We ran r2SCAN ΔSCF on r2SCAN+rVV10 geometries on a C atom (bonded to 3 H and C; one of 2 alike) of intact adsorbed acetylacetone (enol) on clean Si(111)-(2×2) adatom–rest-atom surface (adsorbed at an areal density of 0.65/nm²) (remark: the real surface's full reconstruction is left out; at best metastable, as a reacted form is lower) and found that its BE(C 1s) relative to E_vac of the surface prior to adsorption (single-line experimental calibration) is 289.33 eV. When an ordered monolayer of the alkyne C8H6 (R-C≡CH → RCC* + ½ H2, R = phenyl) on bare NiAl(110) (4.33 molecules per nm², 2 per cell) is calculated with optB88-vdW on rev-vdW-DF2 geometries (remark: this kind of calculation missed its lab check; such changes were mostly too negative; noisy by about 0.05 eV), the work function change upon coating is -1.55 eV. When the gas-phase reaction MoCp2 + cyclo[NHSiH2NHSiH2] → MoH(cyclo[NSiH2NHSiH2])Cp2 (second reactant: a molecular model of a silazane ring of two Si; surface modeled: silicon nitride) is calculated with transition-state theory with Eckart tunneling on PW6B95-D3(BJ)//ωB97X-D3(BJ) (remark: not checked against measurements; a structure keeps a stray imaginary mode; needs a change of spin, so may be far slower; another path, which needs no crossing of spins, may set the rate), the decadic logarithm of the infinite-pressure rate coefficient in cm³ s⁻¹ molecule⁻¹ for the singlet route at 100 °C is -19.1, the decadic logarithm of the infinite-pressure rate coefficient in cm³ s⁻¹ molecule⁻¹ for the singlet route at 200 °C is -18.4, the decadic logarithm of the infinite-pressure rate coefficient in cm³ s⁻¹ molecule⁻¹ for the singlet route at 300 °C is -17.9 and the decadic logarithm of the infinite-pressure rate coefficient in cm³ s⁻¹ molecule⁻¹ for the singlet route at 400 °C is -17.5. We ran transition-state theory on r2SCAN+rVV10 with rev-vdW-DF2's prefactor on a single Y adatom on clean tetragonal W2N(001) (β-Mo2N structure) (remark: this method missed its lab check on barriers; the slab's magnetism may be an artefact; the surface is metastable, as it has a lower form) and found that its hop frequency per pathway in the easiest direction at 25 °C is 0.00012 s⁻¹, its hop frequency per pathway in the easiest direction at 100 °C is 0.21 s⁻¹, its hop frequency per pathway in the easiest direction at 250 °C is 1100 s⁻¹ and its hop frequency per pathway in the easiest direction at 400 °C is 120000 s⁻¹. When an In atom (neighbours O at 2.11, 2.13, 2.15, 2.15 and 2.19 Å; H at 1.95 Å; nearest metal In at 2.98 Å; 1.95 Å from the defect) at an O vacancy holding two H (charge +2; as one H on metal and a hydroxyl; the missing O was bonded to 4 In; nearest metals In at 2.1 Å, In at 2.3 Å, In at 2.5 Å, In at 2.6 Å and Ga at 3.3 Å) in amorphous In-Ga-Zn oxide (In:Ga:Zn = 4:1:1) is calculated with HSE06 ΔSCF on r2SCAN geometries (remark: not checked against measurements; a learned potential made the glass; without the cell's charged background, about 0.2 eV higher per unit of positive charge), the In 3d BE shift vs. mean In BE of the defect-free film is 0.19 eV. When an extra yttrium atom in sp² amorphous BN (midgap Fermi level) is calculated with HSE06 on r2SCAN geometries (remark: not checked against measurements; the glass is a bond-switching model), the most stable charge state is 1 e. We ran r2SCAN on substitutional Ni on the Ru site of the Σ9(221)[1-10] symmetric tilt grain boundary in CsCl-type RuAl (segregant areal density 3.75 nm^-2) (remark: the solute's site lies off the boundary plane) and found that its nearest-neighbor Ni-Al distance (shortest) is 2.28 Å, its nearest-neighbor Ni-Ru distance (shortest) is 2.85 Å, its Bader charge on the nickel solute is -1.32 e and its normal expansion relative to the clean grain boundary is -0.06 Å. We ran r2SCAN on a chromium-for-titanium substitution (CrTi) in rutile (TiO2) (overall spin moment 2 μB when the defect charge is 0, 3 μB when it is -1) (remark: depends on the cell's size) and found that its mass-weighted displacement ΔQ between charge states 0 and -1 is 2.34 amu^½ Å and its maximum atomic displacement between charge states 0 and -1 is 0.12 Å. When interstitial C in alpha-NbO2 [I41/a] is calculated with HSE06 (remark: this charge state isn't settled), the minimum C–O interatomic distance in charge state +6 is 1.42 Å, the minimum C–O interatomic distance in charge state +4 is 1.43 Å, the minimum C–O interatomic distance in charge state +2 is 1.42 Å and the minimum C–Nb interatomic distance in charge state 0 is 2.12 Å. When interstitial H near the interface of amorphous Al2O3 on bixbyite In2O3(001) (7.3 Å into the bixbyite In2O3 from interface 1, bonded to 1 O at charge +1, bonded to 2 In at charge -1) is calculated with HISS (remark: one site in one model; one charge is only metastable; its depth differs with its charge; the same calculation in HSE06 missed its lab check), the +1/0 transition level above the VBM of bixbyite In2O3 is 5.98 eV and the +1/-1 transition level above the VBM of bixbyite In2O3 is 4.40 eV. When Sn on Hf's site next to Ta on Hf's site in monoclinic HfO2 [P21/c] (net spin 0 μB at charge -1 and 1 μB at charge -2, in a metastable form at charge -1) is calculated with r2SCAN + one-dimensional multiphonon theory with HSE06 coupling (remark: from an extrapolated curve; such values missed their lab check badly, and real capture can be far faster), the electron capture cross section by direct multiphonon emission at room temperature for the defect in charge state -1 is 9.8e-17 cm². When hydrogen loss from adsorbed CH3CH(CH3)NH (CH3CH(CH3)NH* → CH3CH(CH3)N* + H*) on the Ni/Si-terminated NiSi(010) slab with bulk axes b < a < c is calculated with RPBE//rev-vdW-DF2 (remark: not checked against measurements), the energy of reaction with all species adsorbed separately is -0.14 eV. We ran HSE06 on a zirconium-for-aluminum substitution complexed with a boron-for-aluminum substitution (ZrAl–BAl) in wurtzite AlN [P63mc, No. 186] (charge -1, spin 1, about Cs symmetry, nucleus: Al with 4 N at 1.87 to 1.90 Å, 5.39 Å from the atom with the most spin, mean of 2 alike) (remark: sensitive to the k-mesh; the isotropic part lacks core polarization) and found that its ²⁷Al isotropic hyperfine coupling constant is 9.07 MHz and its ²⁷Al anisotropic hyperfine constant b (A∥ = a + 2b) is 0.62 MHz. We ran HSE06 on a C vacancy with added 3 H near the interface of SiO2 on the polar faces of 4H-SiC (d = 3.8 Å into 4H-SiC, interface 1: SiO2/Si-face 4H-SiC(0001)) (remark: one site in one model; one charge is only metastable; this method missed its lab check) and found that its Fermi level above the 4H-SiC VBM at which charge states +3 and +1 have equal formation energy is -0.10 eV and its Fermi level above the 4H-SiC VBM at which charge states +2 and +1 have equal formation energy is -1.25 eV. When a C atom (in C9H9O3Ru; bonded to 3 C and Ru; one of 2 alike) of the adsorbed product of the step Ru(dmbd)(CO)3 → C9H9O3Ru* + H* (Ru(dmbd)(CO)3 dissociates at a C-H bond of one of the diene's methyls; dmbd = 2,3-dimethylbutadiene) on 0.25 ML O(fcc)/Pt(111)-(2×2) (adsorbed at an areal density of 0.94/nm²) is calculated with PBEsol ΔSCF on r2SCAN+rVV10 geometries (remark: its lab check passed, but had no case like this; the program warned about the relaxation's electronic state; the product may have lower forms), the C 1s core-level binding energy (CLBE, Fermi-level reference, aligned to one measured peak) is 284.20 eV. We ran harmonic transition-state theory on optB88-vdW//rev-vdW-DF2 on the reaction SiH2I2* → SiH2I* + I* on Co/Si-terminated CoSi(100) precovered with 0.6 iPr-dad per nm² (1.56 nm² cell, iPr-dad: 1,4-diisopropyl-1,4-diazabutadiene) (remark: the same calculation in rev-vdW-DF2 missed its lab check on clean surfaces' barriers; an adsorbed state may be short-lived; it may split as it lands) and found that its log10 of the forward rate coefficient in s⁻¹ at 200 °C is 11.5, its log10 of the forward rate coefficient in s⁻¹ at 300 °C is 11.7 and its log10 of the forward rate coefficient in s⁻¹ at 400 °C is 11.9.